amorphous InGaZnO4, O atom (bonded to 2 In, 1 Ga and 1 Zn; 3.87 Å from the defect) at an O vacancy holding one H (charge +1; as H on metal; the missing O was bonded to 1 In, 1 Ga and 1 Zn; nearest metals Ga at 1.8 Å, Zn at 2.1 Å, In at 2.4 Å, Zn at 3.0 Å and Ga at 3.5 Å) | r2SCAN meta-GGA (remark: such values missed their lab check; a learned potential made the glass; includes a lasting rearrangement of the glass) | nuclear quadrupole coupling constant C_Q of ¹⁷O -2.36 MHz | asymmetry parameter η of the electric field gradient tensor 0.55